a mean-field microkinetic model on rev-vdW-DF2 (worse than guessing on published processes) run on thermal ALD of ZrAl3 on Al-terminated D023-ZrAl3(110) from Zr(CH3O)(MeCp)2(CH3), then Al(CH3)2Cl, then H2, doses: 10 Pa for 2 s then 100 Pa for 10 s then 100 Pa for 10 s, with 5 s purges (remark: this model missed its lab check; the model has no sink for the precursor's carbon, so any that stays limits growth; no growth of ZrAl3, with solid ZrC favoured; that may be false, as this functional puts deposition too far uphill) finished: net Al loading per cycle at T = 100 °C = 0.00 atoms/nm², net Zr loading per cycle at T = 100 °C = 0.00 atoms/nm², net Al loading per cycle at T = 200 °C = -0.013 atoms/nm², net Zr loading per cycle at T = 200 °C = 0.00 atoms/nm²